According to DFT (r2SCAN), CaIr2Ge2 (I4/mmm) has a magnetic moment of 0.00 μB per atom.

According to DFT (r2SCAN), HfFeAl (Amm2) (remark: the magnetic order is undecided) has a magnetic moment of 0.00 μB per atom.